An oxygen vacancy complexed with hydrogen in an interstitial position (V$_{O}$–H$_{i}$) in HfO$_2$ (hafnium dioxide) (space group Pca2$_1$, No. 29) (lowest-energy structure taken separately for each charge) was studied in DD-r2SCAN (remark: not checked against measurements), where its relaxation volume (charge -1, Fermi level at the valence band top) equals 1.2 Å³, its relaxation volume (charge -1, Fermi level at the conduction band bottom) equals -0.6 Å³, its slope of the formation energy with tensile biaxial strain in the (001) plane (charge -1, Fermi level at the valence band top) equals -12 meV/% and its slope of the formation energy with tensile strain under uniaxial stress along [100] (charge -1, Fermi level at the valence band top) equals 20 meV/%.